Relaxed structures from a DFT study of Ta on Zn's site in MgZn7Se8 (F-43m)

They can include metastable forms and reference structures, such as a clean host or a free molecule. Learned potentials proposed many of the starting structures, and made any amorphous part.

A periodic cell (Mg4Se32TaZn27, charge -1, net moment 2 μB), relaxed in DD-RSH-CAM with forces of up to 0.13 eV/Å left:
64
Lattice="0 11.4043 0 -11.4043 0 0 0 0 11.4043" pbc="T T T"
Mg -5.718 5.734 0.019
Zn -5.796 11.356 0.049
Zn -8.488 8.641 0.066
Se -9.929 1.446 1.436
Se -4.29 1.432 1.387
Se -1.378 4.244 1.375
Se -10.024 7.149 1.355
Se -4.163 7.139 1.355
Se -1.416 9.986 1.419
Se -7.155 4.255 1.46
Se -7.019 9.89 1.516
Zn -2.828 0.035 2.802
Zn -11.392 2.824 2.827
Zn -8.687 5.647 2.78
Zn -2.814 5.661 2.784
Zn 0.001 8.557 2.848
Zn -8.489 11.338 2.765
Zn -5.68 2.836 2.863
Zn -4.829 7.747 3.664
Se -7.473 7.385 4.015
Se -7.167 1.444 4.232
Se -1.462 7.168 4.238
Se -1.44 1.469 4.259
Se -9.992 4.22 4.266
Se -4.269 4.306 4.257
Se -10.023 10.047 4.257
Se -4.16 10.054 4.269
Ta -5.894 6.026 5.376
Zn -0.017 0.06 5.684
Zn -8.521 2.858 5.702
Zn -2.89 2.862 5.692
Mg -0.02 5.718 5.686
Zn -2.81 8.624 5.746
Mg -5.718 11.389 5.672
Zn -8.686 8.619 5.755
Se -9.966 1.451 7.121
Se -4.282 1.453 7.139
Se -7.074 4.32 7.086
Se -1.471 4.263 7.141
Se -4.265 7.15 7.099
Se -7.155 9.942 7.146
Se -9.991 7.137 7.186
Se -1.375 10.033 7.163
Zn -8.545 0.01 8.542
Zn -2.872 0.021 8.547
Zn -5.711 2.858 8.548
Zn -0.005 2.871 8.534
Zn -8.521 5.702 8.55
Zn -2.889 5.713 8.542
Zn -5.68 8.542 8.568
Zn -11.391 8.577 8.582
Se -1.455 1.471 9.934
Se -1.44 7.146 9.937
Se -7.13 1.434 9.968
Se -9.968 4.282 9.955
Se -4.281 4.268 9.953
Se -7.166 7.173 9.962
Se -9.928 9.969 9.958
Se -4.29 10.016 9.973
Zn -0.019 5.721 11.347
Mg -11.383 0.032 11.371
Zn -8.545 2.857 11.393
Zn -2.872 2.86 11.384
Zn -2.829 8.601 11.371

A periodic cell (Mg4Se32TaZn27, charge -2, net moment 1 μB), relaxed in DD-RSH-CAM with forces of up to 0.12 eV/Å left:
64
Lattice="0 11.4043 0 -11.4043 0 0 0 0 11.4043" pbc="T T T"
Zn -5.804 11.399 0.028
Zn -8.503 8.616 0.054
Se -10.06 7.128 1.331
Se -9.94 1.436 1.448
Se -4.299 1.454 1.395
Se -7.129 4.195 1.391
Se -1.408 4.257 1.383
Se -4.152 7.13 1.368
Se -1.41 9.981 1.448
Se -7.055 9.942 1.466
Zn -8.693 5.527 2.691
Zn -2.832 0.049 2.796
Zn -0.013 2.816 2.815
Zn -2.843 5.649 2.838
Zn -8.571 11.274 2.828
Zn -5.676 2.861 2.902
Zn -11.336 8.609 2.902
Zn -4.926 7.846 3.612
Se -7.599 7.419 3.767
Se -7.183 1.444 4.216
Se -1.47 7.182 4.228
Se -1.446 1.467 4.261
Se -10.006 4.2 4.251
Se -4.33 4.356 4.323
Se -4.141 10.072 4.293
Se -9.923 9.937 4.356
Ta -6.18 6.173 5.2
Zn -11.369 11.399 5.598
Mg -5.719 0.018 5.679
Zn -8.503 2.867 5.712
Zn -2.886 2.896 5.675
Mg -11.39 5.761 5.668
Zn -2.827 8.585 5.781
Zn -7.782 7.898 6.415
Se -7.071 4.361 7.045
Se -4.364 7.129 7.038
Se -9.999 1.46 7.094
Se -4.258 1.483 7.135
Se -1.456 4.292 7.11
Se -1.384 10.043 7.145
Se -10.01 7.154 7.217
Se -7.096 10.081 7.274
Zn -2.862 0.03 8.534
Zn -5.726 2.9 8.501
Zn -0.016 2.884 8.508
Zn -8.554 5.665 8.534
Zn -2.93 5.746 8.454
Zn -8.6 0.064 8.57
Zn -5.617 8.583 8.582
Zn -0.001 8.598 8.573
Se -1.462 1.495 9.93
Se -4.274 4.288 9.923
Se -7.168 7.183 9.926
Se -1.484 7.151 9.904
Se -7.129 1.474 9.95
Se -10 4.267 9.973
Se -9.952 9.984 9.972
Se -4.245 10.044 10.016
Zn -0.07 5.732 11.319
Mg -0.009 0.045 11.384
Zn -8.573 2.825 11.381
Zn -2.889 2.88 11.377
Mg -5.721 5.754 11.398
Zn -2.81 8.601 11.396

A periodic cell (Mg4Se32TaZn27, charge -3), relaxed in DD-RSH-CAM with forces of up to 0.16 eV/Å left:
64
Lattice="0 11.4043 0 -11.4043 0 0 0 0 11.4043" pbc="T T T"
Zn -8.587 8.586 0.107
Se -7.112 4.163 1.328
Se -4.153 7.126 1.329
Se -9.971 1.439 1.421
Se -4.274 1.423 1.358
Se -1.419 4.284 1.357
Se -9.962 7.074 1.438
Se -7.081 9.972 1.432
Se -1.416 9.984 1.42
Zn -2.826 0.036 2.782
Zn -5.649 2.844 2.841
Zn -0.029 2.842 2.783
Zn -2.847 5.654 2.841
Zn -11.29 8.586 2.818
Zn -8.588 11.296 2.818
Zn -7.82 4.939 3.552
Zn -4.906 7.844 3.564
Se -7.562 7.596 3.809
Se -7.201 1.472 4.198
Se -1.474 1.488 4.233
Se -1.469 7.21 4.195
Se -10.055 4.18 4.258
Se -4.35 4.354 4.282
Se -9.963 9.966 4.331
Se -4.151 10.078 4.281
Ta -6.205 6.232 5.173
Mg -5.751 0.02 5.641
Zn -0.003 0.012 5.577
Zn -2.907 2.931 5.648
Mg -11.395 5.777 5.628
Zn -8.557 2.865 5.741
Zn -2.844 8.566 5.752
Zn -7.821 7.852 6.466
Se -7.108 4.367 7.038
Se -4.349 7.123 7.05
Se -10.032 1.434 7.113
Se -4.288 1.497 7.101
Se -1.464 4.312 7.093
Se -1.417 10.05 7.122
Se -10.056 7.146 7.226
Se -7.112 10.076 7.241
Zn -2.896 0.043 8.503
Zn -5.754 2.928 8.478
Zn -0.031 2.904 8.5
Zn -8.559 5.662 8.542
Zn -2.908 5.757 8.473
Zn -8.61 0.043 8.561
Zn -5.65 8.563 8.559
Zn -0.029 8.622 8.564
Se -7.161 1.488 9.917
Se -1.488 1.502 9.903
Se -4.287 4.304 9.909
Se -7.2 7.205 9.932
Se -1.475 7.172 9.917
Se -10.033 4.291 9.972
Se -9.97 9.984 9.966
Se -4.275 10.046 9.981
Zn -5.827 0.01 11.394
Mg -0.031 0.052 11.353
Zn -8.61 2.844 11.363
Zn -2.896 2.902 11.362
Mg -5.75 5.763 11.386
Zn -0.005 5.828 11.393
Zn -2.828 8.622 11.369

A periodic cell (Mg4Se32TaZn27, charge -2, net moment 3 μB), relaxed in DD-RSH-CAM:
64
Lattice="0 11.4043 0 -11.4043 0 0 0 0 11.4043" pbc="T T T"
Mg -5.724 5.726 0.006
Zn -5.793 11.376 0.029
Zn -8.488 8.632 0.057
Se -10.017 7.141 1.345
Se -4.168 7.143 1.316
Se -4.296 1.441 1.386
Se -9.929 1.452 1.431
Se -1.412 4.27 1.404
Se -1.421 9.987 1.419
Se -7.155 4.261 1.475
Se -7.029 9.918 1.486
Zn -2.832 0.05 2.801
Zn -11.397 2.84 2.818
Zn -8.671 5.671 2.837
Zn -2.88 5.7 2.849
Zn -11.373 8.565 2.84
Zn -8.489 11.348 2.773
Zn -5.672 2.857 2.89
Zn -4.862 7.764 3.641
Se -7.491 7.411 3.994
Se -7.177 1.456 4.24
Se -1.428 7.175 4.23
Se -1.413 1.454 4.25
Se -9.996 4.213 4.27
Se -4.237 4.257 4.303
Se -10.016 10.06 4.265
Se -4.168 10.089 4.262
Ta -5.848 6.041 5.364
Zn -0.023 0.038 5.693
Zn -2.856 2.83 5.7
Zn -8.523 2.878 5.724
Mg -0.014 5.716 5.689
Zn -8.671 8.568 5.734
Zn -2.88 8.557 5.705
Mg -5.724 11.4 5.678
Se -9.972 1.431 7.125
Se -7.091 4.348 7.056
Se -4.237 7.102 7.147
Se -7.155 9.93 7.143
Se -1.412 10.001 7.135
Se -4.281 1.455 7.152
Se -1.451 4.25 7.154
Se -9.996 7.135 7.192
Zn -8.531 0.004 8.538
Zn -2.87 0.01 8.539
Zn -11.393 2.861 8.544
Zn -5.74 2.9 8.505
Zn -8.523 5.681 8.527
Zn -5.672 8.515 8.547
Zn -2.856 5.705 8.574
Zn -11.397 8.587 8.564
Se -1.459 1.468 9.937
Se -4.281 4.253 9.95
Se -7.176 7.165 9.949
Se -7.13 1.45 9.955
Se -9.973 4.279 9.974
Se -1.413 7.155 9.951
Se -9.929 9.973 9.953
Se -4.296 10.018 9.964
Mg -11.385 0.032 11.373
Zn -8.531 2.867 11.401
Zn -2.87 2.867 11.395
Zn -0.024 5.712 11.367
Zn -2.831 8.604 11.356
